Calculations on β-BiF3 with AFQMC on the volume (against r2SCAN) yield a ΔV/V (AFQMC − DFT) of -1.2 %.
Calculations on Al1 Cu2 Ga1 Se4 in No. 82 with AFQMC on cohesion (with the RPA's size correction) yield an atomisation energy per atom calculated with AFQMC of 3.75 eV per atom and a correlation fraction of the cohesive energy (E_coh^corr/E_coh) of 43 %.
Calculations on Ag1 Al1 Sn1 Te4 in No. 82 with r2SCAN yield a bulk elastic modulus of 27 GPa.
Calculations on a (001)-oriented surface of C3 Ti2 Zr2 in No. 12 with r2SCAN yield a workfunction of 3.37 eV.
With the relaxation of a second structure type (r2SCAN), we obtain for TlI in Fm-3m a theoretical density-functional electronic gap in the B3 (zinc blende) structure of 2.95 eV.
With r2SCAN, we obtain for a (331)-oriented surface of half-Heusler ScPdBi (remark: may be polar) a γ_surf of 1.27 J m-2.
With r2SCAN+U, we obtain for Al1 Fe1 O5 Ti1 in No. 12 a shear modulus G of 82 GPa and a Young's modulus E of 214 GPa.
Calculations on In1 Ni2 Y2 in No. 127 with r2SCAN+rVV10 yield a mean atomic volume of 19.6 A^3/atom.
Calculations on Rh2 Sc3 Si3 in No. 63 with r2SCAN yield a formation energy of -1.08 eV per atom.
With PBEsol+DMFT at 600 K with a fixed double counting, we obtain for Co2 Ga4 Mn1 in No. 123 a DMFT magnetic-ion character of the band-edge states (lesser of the two edge values, 0 if there is no gap or a broad band defines it) of 0.00 %.
With PBEsol+DMFT at 600 K with a fixed double counting, paramagnetic, we obtain for Co4 Ge7 Sc4 in No. 139 a gap in the paramagnetic DMFT spectral function of 0.0 eV, a mass enhancement m*/m from DFT+DMFT of 1.22, a DMFT electronic specific heat coefficient per formula unit of 27.7 mJ/(mol K²), a largest instantaneous local magnetic moment along one axis from DMFT of 1.41 μB and a largest long-lived local moment along one axis in paramagnetic DMFT of 0.20 μB.
With r2SCAN, we obtain for a (100)-oriented surface of Cu1 Mn1 Ti2 in No. 225 (NSP calculation) a γ_surf of 2.65 J m-2.